First-principles data

With LAK ΔSCF on r2SCAN geometries, we obtain for a Zn atom (with a share of the trapped electrons; neighbours O at 1.93, 2.04 and 2.05 Å; nearest metal Zn at 2.48 Å; 4.13 Å from the defect) at interstitial H (charge -1; as a hydroxyl; nearest metals Zn at 2.3 Å, Zn at 2.4 Å, Zn at 2.6 Å, Zn at 2.7 Å and Ga at 3.0 Å) in Ga-Zn-O in the amorphous phase (Ga:Zn at. ratio 1:2) (remark: not checked against measurements; a learned potential made the glass; metals trap two of the electrons, and in HSE06 such forms are almost never as stable as charge +1; includes a lasting rearrangement of the glass; without the cell's charged background, about 0.2 eV higher per unit of positive charge) a core-level Zn 2p binding-energy shift (relative to its element's mean in the defect-free film) of -0.48 eV.

Calculations on the Zn_Al-Cu_i associate in α-Al2O3 (space group R-3c) (lowest formation energy configuration for each q) with HSE (remark: the supercell may bias an open shell's anisotropy; not checked against measurements) yield a lowest principal value of the elastic dipole (positive if it expands the crystal) (charge +1, Fermi level at the valence band top) of 14.1 eV, a middle principal value of the elastic dipole (positive if it expands the crystal) (charge +1, Fermi level at the valence band top) of 18.4 eV and a highest principal value of the elastic dipole (positive if it expands the crystal) (charge +1, Fermi level at the valence band top) of 39.3 eV.

With HSE06-D3(BJ)//r2SCAN+rVV10, we obtain for the etch step (*Si)2(*SiH)Si• + HBr(g) → (*Si)2(*SiH)SiBr + H(g) (the dangling bond taking Br from HBr) on H-terminated Si(100)-(2×1) (one H per dimer atom) (1.18 nm² surface cell) (remark: not checked against measurements) an adsorption energy before reaction (negative if bound) of -0.31 eV, a reaction energy (from the separated reactants to the separated products) of 0.14 eV, a reaction energy (from the separated reactants to the adsorbed products, before desorption) of 0.17 eV and a desorption energy of the gaseous product of -0.02 eV.

With r2SCAN+rVV10, we obtain for Sr_Mo in 2H-MoSe2 a Bader charge of the Sr atom (defect charge 0) of 1.28 e and a Bader charge of the Sr atom (defect charge -2) of 1.25 e.

With PBEsol (partly with r2SCAN force constants) + T-matrix and Boltzmann transport, we obtain for La_Be in wurtzite BeO (charge state +1, free-carrier scattering neglected, defect concentration 1 × 10²⁰ cm⁻³) (remark: the same calculation in r2SCAN missed its lab check on dopants that give free carriers) a mean phonon-defect scattering rate from the mass change alone (3 THz) of 53 ns⁻¹, a mean phonon-defect scattering rate from the mass change alone (4 THz) of 740 ns⁻¹, a mean phonon-defect scattering rate from the mass change alone (6 THz) of 99 ns⁻¹, a mean phonon-defect scattering rate from the mass change alone (8 THz) of 51 ns⁻¹, a mean phonon-defect scattering rate from the mass change alone (12 THz) of 54 ns⁻¹ and a mean phonon-defect scattering rate from the mass change alone (16 THz) of 68 ns⁻¹.

With DD-PBE0 on r2SCAN geometries, we obtain for interstitial Ag in Si-rich a-SiN:H (13 at.% H) (ground-state site in each structural model, averaged over models) (remark: not checked against measurements; the glass is a bond-switching model; charge or spin leaves the guest in some cells) a transition level above valence band (+2/+1) of 0.26 eV.

Calculations on I adatom on Ir-precovered (19.1 per nm²), Si-terminated IrSi(011) (axes b < a < c) (surface cell area 1.57 nm²) with r2SCAN+rVV10//rev-vdW-DF2 (remark: the same calculation in rev-vdW-DF2 missed its lab check on clean surfaces; the surface itself rearranges) yield an adsorption energy (negative if bound) of -3.24 eV and a change in adsorption energy from the clean surface (positive if weaker) of -0.57 eV.

With RPBE, we obtain for Mo substituting for Al at the Σ3 (112)[1-10] symmetric tilt grain boundary in CsCl-type IrAl (one solute atom per 0.88 nm²) (remark: not checked against measurements) a Rice-Wang change in the work of separation per solute atom (negative if embrittling) (solute at its most stable site on either fracture surface) of -0.88 eV.